| crystal | space group | system | theory | remark | result | experimental value |
|---|---|---|---|---|---|---|
| cubic Al (aluminium) | Fm-3m | (001)-oriented surface, 10.0 Å thick layer | EAM (force field) | - | surface energy σ 0.94 J/m^2 | Al (Fm-3m): mean surface energy 1.08 J/m² (solid at melting point) |
| (010)-oriented orthorhombic TiVO4 surface | Imm2 | 3.8 Å thick layer | HSEsol | doubtful | magnetization M 0.17 μB per atom | - |
| tetragonal CaMgGa2 | P4/mmm | Al_Mg, on 1 of 8 sublattice sites | r2SCAN | - | unit-cell parameter a 3.462 angstrom; lattice constant c 6.976 angstrom; average bond length at the dopant site (8 nearest neighbors) 2.757 angstrom; volumetric strain based on volume per atom -0.520 % | - |
| (11-20)-oriented trigonal SrLaZn2Si2 surface | P-3m1 | 10.5 Å thick layer | PBEsol | - | surface energy σ 1.29 J/m^2 | - |
| orthorhombic W3SeS | Cmcm | - | optB88-vdW | - | density of states within about 0.4 eV of the Fermi energy 0.731 states/eV per atom | - |
| (001)-oriented orthorhombic YAgSe2 surface | P2_12_12_1 | 20.4 Å thick layer | optB88-vdW | - | CBM depth below vacuum 4.63 eV | - |
| cubic ZrIrCo4 | F-43m | v_Ir (q = 0), supercell size: 24 atoms, reference: pure elements | r2SCAN | - | E_f 2.98 eV | - |
| orthorhombic Sr2GdO4 | Pbam | - | OFR2 | doubtful: differences from other cells or methods may come from unequal k-meshes, smearings or other settings | spin polarization ratio near the Fermi energy 94.87 % | - |